Simulation summary

Formula  Space group  Functional  Remark  net magnetization [Bohr magnetons per atom]
1H-CaAlSi  -  r2SCAN+rVV10  -  0.00
K3NiF6  P4/m  r2SCAN+U  the magnetic order is undecided  0.10